Task: estimate the r²SCAN result for a Ta_Hf center in m-hafnium oxide (charge +1, atom: O with 1 Ta at 1.94 Å and 2 Hf at 2.12 to 2.20 Å, 1.9 Å from the defect).
Answer: ground-state q_Bader(O) -1.25 e and Bader charge difference Δq of O (defective minus pristine crystal) 0.04 e

Q: What does r2SCAN on r2SCAN+rVV10 geometries give for an O atom (in C12H15HfO; bonded to H and Hf; accepting 2 H bonds from O) of the adsorbed product of the step O-Hf(MeCp)2(OMe)* + H2O → O-Hf(MeCp)2(OH)* + MeOH (earlier: Hf(MeCp)2Me(OMe) binds at O-H and loses Me as CH4) on (101) face of alpha-cristobalite SiO2 carrying 4.9 hydroxyls per square nanometre as single silanols (surface concentration Γ = 0.61 nm⁻²) (remark: the product may have lower forms)?
A: The Bader atomic charge q(O) in the electronic ground state is -1.28 e, the QTAIM charge of O in the presence of the core hole, including the hole's charge is -0.98 e and the change in adsorbate Bader electron population from the ground state to the core-hole state (overestimates electron transfer) is 0.14.

Q: What does r²SCAN give for O_i–H_i in beta-gallium oxide (charge +1, on the O site with 3 Ga at 1.84 to 1.94 Å, atom: O with 1 H at 1.02 Å, 3 Ga at 1.95 to 2.11 Å and 1 O at 2.39 Å, 1.0 Å from the defect)?
A: The ground-state q_Bader(O) is -1.33 e and the Bader charge difference Δq of O (defective minus pristine crystal) is -0.03 e.

Q: What does r2SCAN on r2SCAN+rVV10 geometries give for an O atom (in ClMoO2; bonded to Mo, and to Zr of the surface; one of 2 alike) of the adsorbed product of the step MoO2Cl2 → MoO2Cl* + Cl* on clean monoclinic ZrO2(-111) slab (surface concentration Γ = 0.75 nm⁻²) (remark: the product may have lower forms)?
A: The Bader atomic charge q(O) in the electronic ground state is -0.98 e, the QTAIM charge of O in the presence of the core hole, including the hole's charge is -0.65 e, the change in adsorbate Bader electron population from the ground state to the core-hole state (overestimates electron transfer) is 0.37 and the spread of initial-state O 1s binding-energy shifts over like sites (maximum minus minimum) is 0.30 eV.

Task: estimate the r2SCAN on r2SCAN+rVV10 geometries result for a surface O atom (bonded to 2 Al, and to B of the adsorbate; accepting an H bond from O; 0.1 Å above the adsorbate-free surface's top heavy atom) beside the adsorbed product of the step O-H* + B2H6 → O-B2H5* + H2 on hydroxylated α-Al2O3(0001) (15.3 bridging OH/nm²) (surface concentration Γ = 0.73 nm⁻²) (remark: the product may have lower forms).
Answer: Bader atomic charge q(O) in the electronic ground state -1.61 e and QTAIM charge of O in the presence of the core hole, including the hole's charge -0.94 e

Q: What does r2SCAN on r2SCAN+rVV10 geometries give for a surface O atom (bonded to Zn and Ga, and to Si of the adsorbate; 0.5 Å below the adsorbate-free surface's top heavy atom) beside reacted SiH2Cl2 (split into ClH2Si (on O) and Cl (on Ga)) on amorphous InGaZnO4 with 6.9 OH per nm² (coverage 0.86 per nm²) (remark: one small patch, and a learned potential made the glass; the surface is metastable, as it has a lower form; other products may be lower)?
A: The Bader atomic charge q(O) in the electronic ground state is -1.47 e and the QTAIM charge of O in the presence of the core hole, including the hole's charge is -0.88 e.

Task: estimate the r²SCAN result for an O atom (bonded to 2 Ta at 1.81 to 2.03 Å with an angle of 132°; 3.7 Å into the amorphous Ta2O5 from the electrode's outer plane) in a stack of amorphous Ta2O5 layer between (001)-oriented TiN electrodes with an additional 5.2 oxygen atoms per square nanometre (remark: one small model of the interface).
Answer: net atomic charge of O from Bader analysis of the ground state -1.15 e and electron gain on the core-hole atom in bands within about 1 eV of the Fermi level 0.00

Task: estimate the r²SCAN result for F_O–Al_Sn in rutile tin dioxide (defect charge of 0).
Answer: O Bader charge (mean of 4 atoms, 2.1 Å from defect centre) -1.37 e, O Bader charge (one atom, 3.0 Å from the defect center) -1.39 e, Sn Bader charge (mean of 2 atoms, 3.0 Å from defect centre) 2.58 e, Sn Bader charge (mean of 2 atoms, 3.2 Å from defect centre) 2.56 e, O Bader charge (mean of 4 atoms, 3.6 Å from defect centre) -1.28 e and O Bader charge (one atom, 3.7 Å from the defect center) -1.27 e

Q: What does r2SCAN on r2SCAN+rVV10 geometries give for a surface O atom (bonded to 2 H and Si; donating an H bond to O; level with the adsorbate-free surface's top heavy atom) beside reacted HBr (split into Br (with no bond to the surface) and H (on O)) on dimerized Si(100) (2×1) fully covered by OH/H pairs, one per dimer, with the OH groups in line along one side of the row (surface concentration Γ = 0.85 nm⁻²) (remark: other products may be lower)?
A: The Bader atomic charge q(O) in the electronic ground state is -1.46 e and the QTAIM charge of O in the presence of the core hole, including the hole's charge is -0.90 e.

Q: What does r2SCAN on r2SCAN+rVV10 geometries give for an O atom (in C5H13O2Si; bonded to C and Si, and to 2 Mo of the surface) of reacted Si(nPr)(OMe)3 (split into C5H13O2Si (on Mo) and CH3O (on Mo)) on bare Mo(110) surface (surface concentration Γ = 0.65 nm⁻²) (remark: other products may be lower)?
A: The Bader atomic charge q(O) in the electronic ground state is -1.38 e, the QTAIM charge of O in the presence of the core hole, including the hole's charge is -0.85 e and the change in adsorbate Bader electron population from the ground state to the core-hole state (overestimates electron transfer) is 0.55.

Q: What does r²SCAN give for an O atom (bonded to 2 Zr at 2.03 to 2.09 Å and 1 Hf at 2.05 Å; 3.8 Å into the orthorhombic Hf0.5Zr0.5O2 from the electrode's outer plane that the polarization points away from) in a stack of orthorhombic Hf0.5Zr0.5O2 between TiN(111) electrodes with 5.6 more O per nm² (remark: one small model of the interface; the oxide has a head-to-head domain wall)?
A: The net atomic charge of O from Bader analysis of the ground state is -1.33 e and the electron gain on the core-hole atom in bands within about 1 eV of the Fermi level is 0.00.

Q: What does r2SCAN on r2SCAN+rVV10 geometries give for an O atom (bonded to Ru) of intact adsorbed RuO4 on bare Cu(111) (coverage 1.14 per nm²)?
A: The Bader atomic charge q(O) in the electronic ground state is -0.65 e.